Computed values

Q: What does r2SCAN with HSE06 band edges give for antisite nitrogen on the oxygen sublattice in P$_4$ON$_6$ (space group No. 58)?
A: The transition level above valence band (+1/0) is 0.37 eV, the transition level below conduction band (+1/0) is 5.65 eV, the transition level above valence band (0/-1) is 1.54 eV and the transition level below conduction band (0/-1) is 4.48 eV.

Task: estimate the r2SCAN+rVV10 result for ordered Mg$_{0.75}$Cd$_{0.25}$Te(100) (space group No. 215) (top layer Mg (out of MgCd), then 2 Te and, on the other side, top layer Cd (out of MgCd), then 2 Te).
Answer: mean surface energy 0.55 J/m², filled surface states above valence top 0.75 eV and mean tensile surface stress averaged over directions -0.3 N/m